Computed values

Formula  Symmetry  Theory  Magnetic moment [μB per atom]
Fe3Br5F2  P2/m  r2SCAN+U  0.00